First-principles data

Calculations on cubic MgAg₂Cu in Fm-3m with rev-vdW-DF2 (remark: doubtful: it includes the strain energy of another functional's geometry) yield an enthalpy of formation of 0.0 eV/atom.
Calculations on monoclinic ordered ZnSe₀.₂₅Te₀.₅S₀.₂₅ in Cm with BEEF-vdW yield an enthalpy of formation of -0.6 eV/atom.
With LAK, we obtain for In2TeSe in R-3m (remark: doubtful: it includes the strain energy of another functional's geometry) an enthalpy of formation of -0.4 eV/atom.
Calculations on TaIr4Al5 in P4/mmm with DFT (LDA) (remark: doubtful: it includes the strain energy of another functional's geometry) yield an enthalpy of formation of -0.8 eV/atom.